Task: estimate the DFT-r2SCAN result for the (0001) surface plane of beta-tungsten silicide (11.1 Å slab).
Answer: work function φ 4.26 eV
In experiments on WSi2 (I4/mmm), the work function is 4.7 eV (300 K).

Q: What does rigid-ion Morse (force field) give for Sn3TiMg2O10 (Cm, #8)?
A: The modulus of rigidity (Hill average) is 72.32 GPa, the polycrystalline Young's modulus (Hill) is 187.4 GPa, the highest Γ-point phonon frequency of the simulation cell is 837.9 cm⁻¹, the enthalpy of mixing ΔH_mix from the Cmcm end members MgTi2O5 and MgSn2O5 is 8.713 meV per atom, the Poisson's ratio (Voigt–Reuss–Hill average) is 0.296 and the polycrystalline longitudinal sound velocity is 7.043 km/s.

Q: What does DFT (LDA) give for a nanosheet of ScGe2SbS5 (P3m1, #156) (layer count 2) (remark: doubtful)?
A: The work function φ is 6.61 eV.

Task: estimate the HSEsol result for a nanosheet of SnSb2Te4 (R-3m, #166) (1-layer slab).
Answer: IP 5.16 eV

Task: estimate the PW91 result for the (110) surface plane of LiGd (Pm-3m, #221) (5.2 Å slab).
Answer: total magnetic moment per atom 3.99 μB per atom

Task: estimate the MACE-MPA-0 (machine-learned potential) result for CuCoSi4 (R-3m, #166).
Answer: ΔEf -0.12 eV per atom

Task: estimate the PET-OMat-S (machine-learned potential) result for P incorporated on the S sublattice in a sheet of WSSe (1 of 12 replaced).
Answer: substitutional energy 1.23 eV

Q: What does DFT-PBEsol give for the (001) surface plane of titanium(IV) oxide-B (19.0 Å slab) (remark: doubtful: it includes the strain energy of another functional's geometry)?
A: The surface energy per unit area is 0.62 J/m^2.
Experimentally, TiO2 (rutile, P42/mnm) has a mean surface energy of 2.2 J/m² (surface enthalpy).

Q: What does DFT-PBEsol give for ordered Hf0.75Zr0.25O2 (P-42m, #111)?
A: The theoretical width of the largest electronic gap close to EF is 4.429 eV and the theoretical HOMO-LUMO energy gap ΔEHL is 4.429 eV.

Q: What does PET-MAD-S 1.6+D3(BJ) (machine-learned potential) give for a nanosheet of 1T-hafnium(IV) sulfide (P-3m1, #164) (1-layer slab)?
A: The cleavage energy is 0.34 J/m^2.

Task: estimate the DFT-PBE result for the (11-20) surface plane of trigonal barium silicide (4.1 Å slab) (remark: doubtful).
Answer: mean density of states in a window of roughly ±0.2 eV centred on EF 0.469 states/eV per atom

Q: What does DFT-r2SCAN give for a sheet of Al3GaTe4?
A: The mixing energy relative to isostructural AlTe and GaTe sheets is -9.056 meV per atom.

Task: estimate the PBE+D3(BJ) result for a neutral Sn vacancy in SnZnSe2 (R3m) (28-atom cell).
Answer: average nearest-neighbor outward relaxation at the defect site -0.012 Å and largest displacement magnitude among host-lattice atoms 0.254 Å

Q: What does DFT-PBEsol give for the (100) surface plane of ordered Sn0.5Si0.5O2 (P-42_1m, #113) (4.5 Å slab)?
A: The IP is 7.77 eV.

Q: What does DFT-PBEsol give for CaSb2 (calcium diantimonide) (Cmcm, #63)?
A: The V/N is 27.1 Å^3/atom.

Q: What does DFT-PBE give for the (11-20) surface plane of ordered FeSe0.5Te0.5 (P-6m2, #187) (8.0 Å slab)?
A: The surface energy per unit area is 0.47 J/m^2.

Task: estimate the r2SCAN+D3(BJ) result for a sheet of orthorhombic SiP2 (Pbam) (2 layers).
Answer: cleavage energy 0.34 J/m^2

Task: estimate the MACE-MPA-0 (machine-learned potential) result for a neutral Sr-on-La antisite defect in SrLaGaO4 (strontium lanthanum gallate) (I4mm, #107) (pure-element reservoirs, 35-atom supercell).
Answer: defect formation energy 2.32 eV

Q: What does DFT (LDA) give for the (10-10) surface plane of Ni2CoSi6 (P-3m1, #164) (9.8 Å slab)?
A: The mean density of states in a window of roughly ±0.2 eV centred on EF is 0.329 states/eV per atom.

Q: What does DFT (LDA) give for a nanosheet of 3R-molybdenum(IV) sulfide (layer count 2) (remark: doubtful)?
A: The electron affinity χ is 4.32 eV.
Experiment gives MoS2 (P63/mmc) an electron affinity of 4 eV.

Q: What does DFT-r2SCAN give for the (010) surface of Ga2AlN3 (Imm2) (9.5 Å film)?
A: The electron affinity χ is 3.69 eV.

Q: What does revTPSS give for the neutral Sn vacancy (site 1 of 4) in Sn2SiGe3 (P3m1, #156) (pure-element reservoirs, 36-atom supercell) (remark: doubtful: it includes the strain energy of another functional's geometry)?
A: The defect formation energy is 1.82 eV.

Q: What does DFT-PBEsol give for the (100) surface plane of PtNiGeSi (Pmn2_1, #31) (5.3 Å slab)?
A: The work function φ is 4.73 eV.

Q: What does DFT-HSE06 give for a neutral Mg-on-Al antisite defect in Al2Ga2CdMgO8 (Imm2, #44) (28-atom simulation cell)?
A: The theoretical width of the largest electronic gap close to EF is 4.024 eV, the theoretical HOMO-LUMO energy gap ΔEHL is 0.000 eV, the cell spin magnetic moment is 1 Bohr magnetons and the max. atomic spin moment ms is 0.206 Bohr magnetons.

Task: estimate the MACE-MPA-0+D3(BJ) (machine-learned potential) result for the neutral O vacancy (next to 3 Cd and 3 Zn) in ZnCdMgO3 (P3m1, #156) (pure-element reservoirs, 24-atom supercell).
Answer: defect formation energy 3.88 eV

Task: estimate the PBE0 result for rhombohedral tetraaluminium tricarbide.
Answer: theoretical width of the largest electronic gap close to EF 2.891 eV and theoretical HOMO-LUMO energy gap ΔEHL 2.891 eV
When it is measured, the band gap is 3.0 eV (approximate value).

Q: What does DFT-r2SCAN give for K2NiF4-type VSr2O4?
A: The mean density of states in a window of roughly ±0.2 eV centred on EF is 0.280 states/eV per atom, the spin polarization ratio near the Fermi energy is 96.92 % and the max. atomic spin moment ms is 0.794 Bohr magnetons.

Task: estimate the DFT-PBEsol result for Sn5SiGe6 (P3m1, #156).
Answer: elastic modulus C33 108.5 GPa, elastic modulus C44 27.60 GPa, Poisson's ratio (Voigt–Reuss–Hill average) 0.264 and Vickers hardness predicted by an empirical model 4.639 GPa

Task: estimate the PW91 result for SnSb (tin antimonide) (P4/mmm, #123).
Answer: mean density of states in a window of roughly ±0.2 eV centred on EF 0.571 states/eV per atom

Task: estimate the DFT-PBEsol result for BiAlSc2O6 (R3, #146).
Answer: transverse elastic wave velocity in the polycrystal 3.557 km/s and elastic Debye temperature θD 523.7 K

Task: estimate the DFT-PBEsol result for the (11-20) surface of CeNiAs (P63/mmc) (6.1 Å film).
Answer: work function φ 3.43 eV

Q: What does DFT-HSE06 give for the (001) surface plane of frohbergite (iron ditelluride) (7.7 Å slab)?
A: The total magnetic moment per atom is 0.33 μB per atom.